When the (110) HfZr2CN2 surface (#139) (slab thickness = 4.6 Å) is calculated with GGA-PBEsol, the electronic DOS in a window of about ±0.2 eV centered on the Fermi energy is 0.430 states/eV per atom. We ran r2SCAN+rVV10 on the (0001) MgCoO3 surface (#148) (slab thickness = 9.0 Å) and found that its maximum local spin moment is 0.686 μ_B. When Fe-site Co (Co_{Fe}) in Zr5FeSb3 (#193) (substitution level 1/4) is calculated with GGA-PBEsol, the unit-cell parameter a is 8.540 angstrom, the c-axis lattice parameter is 5.726 angstrom, the avg. dopant–NN distance (8 neighbors) is 2.642 angstrom and the volumetric strain based on volume per atom is -0.042 %. When Mg-site Ir (Ir_{Mg}) (site 1 of 2) in Mg2SiO4 (#164) (substitution level 1/12) is calculated with PET-OMat-S+D3(BJ) (machine-learned potential), the substitutional energy is 7.69 eV. We ran optPBE-vdW on InGa2As2Sb (#119) (remark: doubtful: it includes the strain energy of another functional's geometry) and found that its heat of formation is -0.20 eV atom⁻¹. When antiperovskite Yb3SnO (Pm-3m) is calculated with r²SCAN (remark: doubtful), the electronic DOS in a window of about ±0.4 eV centered on the Fermi energy is 7.608 states/eV per atom. We ran OFR2 on a neutral Au monovacancy (V_{Au}) (6-fold site) in Au7AgGa2Sb2 (#139) (24-atom simulation cell, with respect to the elemental phases) (remark: doubtful: it includes the strain energy of another functional's geometry) and found that its E_form is 1.30 eV. When the (101) Y5Sn3 surface (#140) (slab thickness = 8.1 Å) is calculated with HSE06, the work function φ is 3.36 eV.